Q: What does r²SCAN give for ScTaC2 [R-3m]?
A: The ρ_calc is 8.87 g cm⁻³, the E_compound − E_competing phases is -38 meV per atom, the cohesive energy per atom is 7.63 eV/atom and the Fermi-level density of states is 0.12 per eV per atom.

Task: estimate the r²SCAN+rVV10 result for CaPbTe2 [I4_1/amd].
Answer: heat of formation -1.20 eV/atom

Task: estimate the ensemble Monte Carlo (on r²SCAN's valleys corrected by HSE06) result for Ag3NSeO3 [R3c].
Answer: transient electron drift velocity averaged over the initial 50 nm at 100 kV/cm and 600 K 0.37 10⁷ cm/s and 600 K electron drift velocity under an applied field of 100 kV/cm 0.39 10⁷ cm/s

Task: estimate the HSE06 result for GaAl4Sb5 [Imm2].
Answer: theoretical minimum direct band gap 1.85 eV
In the lab, Al0.8Ga0.2Sb (alloy, F-43m) shows a band gap of 1.49 eV (300 K, cast ingot, p-type 8.6e17 to 2.8e18 cm-3, optical).

Task: estimate the HSE06 result for CaMg2Sb2 [P-3m1].
Answer: theoretical Eg 1.34 eV

Q: What does r²SCAN give for MgHgIn [P-62m]?
A: The heat of formation is -0.11 eV/atom.

Q: What does perturbation theory (r²SCAN) give for chalcopyrite copper gallium telluride [I-42d]?
A: The electronic dielectric constant supplied to AMSET is 11.6.

Task: estimate the r²SCAN result for Gd2(CN2)NBr(110) surface [Cmmm].
Answer: surface formation energy 0.85 J m⁻²

Q: What does r²SCAN give for PtIrO4 [Cmmm]?
A: The ρ_calc is 11.56 g cm⁻³, the E_compound − E_competing phases is 29 meV per atom, the cohesive energy per atom is 4.79 eV/atom and the Fermi-level density of states is 0.32 per eV per atom.

Task: estimate the r²SCAN result for AgCuNiSnO4 [P2/m].
Answer: magnetic moment 0.00 μB per atom

Task: estimate the r²SCAN result for Pd6Au5Ge [Immm].
Answer: imaginary part of the interband dielectric function averaged over 800–2500 nm 36.3, average C_abs/V of a small sphere in water (λ = 700–1350 nm) 4.5 μm² per μm³ and average C_abs/V of a small sphere in water (λ = 400–700 nm) 20.6 μm² per μm³

Q: What does Boltzmann equation in r²SCAN give for hexagonal lanthanum oxide?
A: The off-diagonal fraction κOD/κL at 300 K (BTE, r2SCAN) is 7.00 %, the lattice thermal conductivity anisotropy ratio κ_max/κ_min at 300 K (BTE, r2SCAN) is 1.02, the worst-direction phonon thermal conductivity kph at 300 K (Boltzmann transport, r2SCAN) is 3.97 W/(m·K), the average phonon linewidth-to-frequency ratio at 300 K from the Boltzmann transport equation with r2SCAN is 3.80 %, the direction-averaged lattice contribution to the thermal conductivity at 300 K from Boltzmann transport theory at the r2SCAN level is 4.03 W/(m·K) and the r2SCAN orientationally averaged lattice thermal conductivity κ_lat for 20 nm grains at 300 K is 2.39 W/(m·K).

Task: estimate the HSE06 result for CoAsS (cobalt sulfarsenide) [Pmn2_1].
Answer: theoretical minimum direct band gap 1.78 eV

Task: estimate the the Boltzmann equation for a metal (r²SCAN, scaled by Ziman's formula, with PBEsol's spin-orbit correction) result for Y3Te4 [Cmmm].
Answer: electrical resistivity due to phonon scattering at 77 K in the Ziman approximation, using r2SCAN with any correction for spin-orbit interaction 6.13 micro-ohm cm

Task: estimate the PBEsol result for LaCu2In2(010) surface [C2/m].
Answer: WF 3.81 eV

Task: estimate the r²SCAN result for LaRh5Si2 [Immm].
Answer: heat of formation -0.84 eV/atom

Task: estimate the r²SCAN result for Pd2InAs(110) surface [P2_1/c].
Answer: WF 4.67 eV

Task: estimate the r²SCAN result for Y6O [Pnma].
Answer: largest atomic magnetic moment 0.16 Bohr magnetons, saturation magnetization 0.00 T, absolute DOS spin polarization at EF 0.00 % and lowest energy among non-FM spin configurations, referenced to FM -20 meV per magnetic atom

Q: What does r²SCAN+rVV10 give for TlIn5S8 [Cm]?
A: The ρ_calc is 5.23 g cm⁻³, the E_compound − E_competing phases is 4 meV per atom and the cohesive energy per atom is 3.63 eV/atom.

Task: estimate the r²SCAN+rVV10 result for BaSnSb2 [I4/mcm].
Answer: G 21 GPa and Young's modulus (Y) 53 GPa

Q: What does rev-vdW-DF2 give for GeAs4Se7 [P-3m1]?
A: The heat of formation is -0.14 eV/atom.

Q: What does r²SCAN give for the (001) surface of SrAl2O4 [P21]?
A: The surface formation energy is 1.31 J m⁻².

Q: What does Meep, on r²SCAN with the gap of HSE06 give for Sr6CaSn(BO3)6 [R-3]?
A: The flat-lens zone efficiency η under 365 nm illumination is 31.7 %.

Q: What does r²SCAN+U give for Ba3MnTa2O9 (barium manganese tantalate) [P-3m1]?
A: The G is 80 GPa and the Young's modulus (Y) is 203 GPa.